Simulation summary

Compound & Method & Remark & Calculated electronic band gap of the insulating layer [eV] \\
\hline
Zr$_{0.8}$Ta$_{0.2}$O$_{2.1}$ on top of GaN & dielectric-dependent PBE0 & a learned potential made the glass & 5.548 \\